Computed values

1. LaAgNiZn intermetallic in No. 160: PBEsol electron-phonon resistivity at 300 K 24 uOhm cm
2. C15 ZrCo<sub>2</sub> in No. 227: PBEsol electron-phonon resistivity at 300 K 42 uOhm cm
3. Hf<sub>2</sub>RhNiCu<sub>2</sub>Al<sub>2</sub> in No. 115: r²SCAN electron-phonon resistivity at 300 K 52 uOhm cm
4. TiMoGe<sub>2</sub>Si<sub>2</sub> in No. 5: PBEsol electron-phonon resistivity at 300 K 46 uOhm cm
5. Ta<sub>2</sub>AuMg intermetallic in No. 123, on the lattice of Ta2AuAl: r²SCAN (remark: doubtful) electron-phonon resistivity at 300 K 19 uOhm cm
6. Y<sub>2</sub>ZrAl<sub>6</sub> intermetallic in No. 191, on the lattice of Sc2ZrAl6: r²SCAN electron-phonon resistivity at 300 K 12 uOhm cm
7. hafnium tantalum nitride (Hf<sub>2</sub>TaN<sub>2</sub>) in No. 160: PBEsol electron-phonon resistivity at 300 K 73 uOhm cm
8. ScZrAl<sub>4</sub> intermetallic in No. 216, on the lattice of ScZrGa4: PBEsol electron-phonon resistivity at 300 K 16 uOhm cm
9. scandium rhodium boride (Sc<sub>2</sub>Rh<sub>6</sub>B) in No. 225: PBEsol electron-phonon resistivity at 300 K 11 uOhm cm
10. Sr<sub>2</sub>Y intermetallic in No. 139: PBEsol electron-phonon resistivity at 300 K 122 uOhm cm
11. lanthanum zinc silicide (La<sub>2</sub>ZnSi) in No. 26: PBEsol (remark: doubtful) electron-phonon resistivity at 300 K 173 uOhm cm
12. Hf<sub>3</sub>ZrN<sub>2</sub>S<sub>2</sub> in No. 156: PBEsol electron-phonon resistivity at 300 K 24 uOhm cm
13. Ti<sub>2</sub>CO in No. 141: PBEsol electron-phonon resistivity at 300 K 18 uOhm cm
14. TaPd<sub>3</sub> intermetallic in No. 139, on the lattice of TaNi3: PBEsol electron-phonon resistivity at 300 K 5 uOhm cm
15. NiTeSe in Pmn21: r²SCAN electron-phonon resistivity at 300 K 36 uOhm cm
16. HfZrCSe in R3m: PBEsol (remark: doubtful) electron-phonon resistivity at 300 K 31 uOhm cm